Calculated properties

r2SCAN run on AlTiO₃ (space group R32) finished: E_form = -3.2 eV per atom
r2SCAN run on Si (space group Imma) finished: E_form = 0.0 eV per atom
r2SCAN+U+rVV10 run on ZrMoO₂F₆ (space group Amm2) finished: E_form = -3.1 eV per atom
HSE06 run on TlScTe₂ (space group R3̄m) finished: E_form = -1.1 eV per atom